| compound | symmetry | case | functional | remark | result |
|---|---|---|---|---|---|
| trigonal BaAlGeH | #156 | biaxial ε∥ = -2%, (0001) plane | DFT (PBE) | - | CBM effective mass 0.27 m_e |
| Co3NiAl4 | Im-3m | - | DFT-LDA | doubtful: it includes the strain energy of another functional's geometry | ΔH_mix relative to NiAl (Pm-3m) and CoAl (Pm-3m) 16.52 meV/atom |
| Ti3Ru2Os | P-3m1 | - | DFT (PBEsol) | - | density ρ 10.46 g/cm3; average nearest-neighbor distance ⟨dNN⟩ 2.639 Å; unit cell dimension a 4.311 Å; cell length c 5.289 Å; average distance from Os to its 8 nearest neighbors 2.642 Å; average distance from Ru to its 8 nearest neighbors 2.641 Å |
| monoclinic Cd4SeS3 | #8 | - | PET-OMAD-S (machine-learned potential) | - | bulk modulus B 58 GPa |